First-principles data

| Compound | Space group | System | Method | Result |
|---|---|---|---|---|
| (114) Cu₂Be₃Te₄ surface | P4̄m2, tetragonal | - | r2SCAN+rVV10 | ionization energy 5.02 eV |
| Zn3BeAl8O16 | P63mc | - | an optimally tuned hybrid with spin-orbit coupling | theoretical band-gap energy 7.95 eV |
| Bi12GeO20 | I23 | (301) surface | r²SCAN | E_surf 0.59 J/m^2 |
| MnCoP8 | P-1 | - | r²SCAN | largest atomic magnetic moment 0.79 μB; saturation magnetization 0.00 T; absolute spin polarisation at the Fermi level 96 % |